Calculated properties

Q: What does PBEsol give for diffusion of the Co vacancy along the coincidence interface of Si-terminated CoSi2(111) with Ti(0001) (matched at 7:12 surface cells, rotated by 10.9°, Ti strained by -2.2% and -2.2%) (remark: the same calculation in r2SCAN missed its lab check; an idealized interface; may depend on the cell's width; metastable, as the host can rebuild around the defect; not relaxed in its magnetic state; the interface was relaxed in a higher electronic state)?
A: The E_seg relative to the same defect in bulk CoSi₂ (negative = bound) is -0.31 eV.

Q: What does PBEsol give for diffusion of the Co vacancy along the coincidence interface of Si-terminated CoSi2(111) with bcc Ta(110) (matched at 5:8 surface cells, rotated by 24.7°, Ta strained by 0.5% and -1.5%) (remark: the same calculation in r2SCAN missed its lab check; an idealized interface)?
A: The E_seg relative to the same defect in bulk CoSi₂ (negative = bound) is -1.10 eV.